Simulation summary

Compound, System, Theory, Remark, ¹¹⁵In nuclear quadrupole coupling constant (C_Q) [MHz], Asymmetry parameter of the nuclear quadrupole interaction
In-Zn-O in the amorphous phase (In:Zn at. ratio 1:3), "In atom (bonded to 5 O; 3.28 Å from the defect) at an O vacancy holding one H (charge +1; as H on metal; the missing O was bonded to 3 In and 1 Zn; nearest metals Zn at 2.0 Å, In at 2.1 Å, In at 2.2 Å, In at 2.7 Å and Zn at 2.8 Å)", DFT (r2SCAN), "such values missed their lab check, which had only other elements; a learned potential made the glass", 204, 0.82